Task: estimate the DFT (PBEsol) result for a neutral V_La center in intermetallic La2RhNi8Al (Cmmm, orthorhombic) (36-atom host supercell).
Answer: density of states N(E) averaged over approximately EF ± 0.4 eV 1.190 states/eV per atom

Task: estimate the r2SCAN+D3(BJ) result for a neutral V_O center in CMg2OSc6 (Fm-3m, cubic) (40-atom host supercell).
Answer: density of states N(E) averaged over approximately EF ± 0.4 eV 0.818 states/eV per atom

Q: What does hybrid DFT (HSE06) give for a Zn_Ga center in intermetallic Pt4GaSn (P4/mmm, tetragonal) (1/4 substitution)?
A: The density of states N(E) averaged over approximately EF ± 0.4 eV is 0.282 states/eV per atom.

Q: What does DFT (PBEsol) give for Zn substituting for Pd (site 2 of 5) in NbPd12Al3 (P4/mmm) (4.17% Zn)?
A: The density of states N(E) averaged over approximately EF ± 0.4 eV is 0.409 states/eV per atom.